N4Sc2W (Fmm2, #42)
functional: r²SCAN
volumetric mass density: 6.33 g/cm^3
cohesive energy of the solid: 6.39 eV per atom

ZrMnB4 (Pbam)
functional: r²SCAN
volumetric mass density: 5.86 g/cm^3
signed distance to the hull of all other phases (positive above): -1 meV per atom
cohesive energy of the solid: 6.32 eV per atom
N(E_F): 0.25 per eV per atom

S2Se2ThZr (P2/m, #10)
functional: r2SCAN+rVV10
volumetric mass density: 5.38 g/cm^3
signed distance to the hull of all other phases (positive above): 148 meV per atom
cohesive energy of the solid: 5.77 eV per atom

CuRu2OI6 (C2/m)
functional: r2SCAN+rVV10
volumetric mass density: 5.98 g/cm^3
signed distance to the hull of all other phases (positive above): 59 meV per atom
cohesive energy of the solid: 3.17 eV per atom
N(E_F): 0.54 per eV per atom

NiTe5Ti2 (Pm, #6)
functional: r2SCAN+rVV10
volumetric mass density: 6.44 g/cm^3
signed distance to the hull of all other phases (positive above): 10 meV per atom
cohesive energy of the solid: 4.08 eV per atom
N(E_F): 0.39 per eV per atom

LaPdGe (Pnma)
functional: r²SCAN
volumetric mass density: 7.95 g/cm^3
signed distance to the hull of all other phases (positive above): 50 meV per atom
cohesive energy of the solid: 4.94 eV per atom
N(E_F): 0.89 per eV per atom

Ho2CrO2S4 (P21/c)
functional: r2SCAN+rVV10
volumetric mass density: 6.08 g/cm^3
signed distance to the hull of all other phases (positive above): 140 meV per atom
N(E_F): 0.29 per eV per atom

CuGaNiSc (F-43m, #216)
functional: r²SCAN
volumetric mass density: 7.06 g/cm^3
signed distance to the hull of all other phases (positive above): 50 meV per atom
cohesive energy of the solid: 4.31 eV per atom
N(E_F): 0.53 per eV per atom

AsFeNi4Te2 (Pc, #7)
functional: r²SCAN
volumetric mass density: 7.34 g/cm^3
signed distance to the hull of all other phases (positive above): 69 meV per atom
cohesive energy of the solid: 3.98 eV per atom
N(E_F): 0.58 per eV per atom

Ga2O (Pca21, #29)
functional: r²SCAN
volumetric mass density: 5.30 g/cm^3
signed distance to the hull of all other phases (positive above): 64 meV per atom
cohesive energy of the solid: 3.96 eV per atom
N(E_F): 0.04 per eV per atom
observed: Ga2O (phase not stated): density = 4.77 g/cm³

Fe2Ga6La (P4/mmm, #123)
functional: r²SCAN
volumetric mass density: 7.31 g/cm^3
cohesive energy of the solid: 3.61 eV per atom
N(E_F): 0.353 per eV per atom

CaSe (P63/mmc)
functional: r²SCAN
volumetric mass density: 3.10 g/cm^3
cohesive energy of the solid: 4.48 eV per atom
observed: CaSe (Fm-3m): cohesive energy = 191 kcal/mol, or 4.14 eV per atom (298 K); CaSe (cubic, Fm-3m): density = 3.8 g/cm³ (298 K)